Simulation summary

With PBEsol, we obtain for rhombohedral CaGeIn2O6 (R3) (ordered R3 structure with 60% unlike-atom pairs) an average volume per atom of 12.6 A^3/atom.
With rMGGAC, we obtain for trigonal BaO6PtTe (P312) an electron effective mass of 1.66 mₑ.
With DD-RSH-CAM, we obtain for C18H4Cl4P4S4 (P-1) (remark: doubtful: the cells may differ in a second way, such as a distortion that only some of them made, so their differences needn't come from the stated change) a calculated direct band gap of 2.462 eV.
Calculations on NiPd5C2 (C2) with PBEsol yield a N(E) within ~0.2 eV of EF of 0.466 states/eV per atom.
Calculations on hexagonal Hg3Ru2Y (P6/mmm) (lattice parameters set to YRu2Zn3 values) with PET-OMat-S (machine-learned potential) yield a bulk modulus B of 308 GPa.
With LDA, we obtain for trigonal GeO3Sn (P-31m) an average volume per atom of 12.8 A^3/atom.
Calculations on monoclinic NbSn2Te4 (C2/m) with PBEsol yield a calculated band gap Eg of 0.00 eV.
Calculations on rhombohedral Al3NiPt2 (R3m) with HSE06 yield an average volume per atom of 16.4 A^3/atom.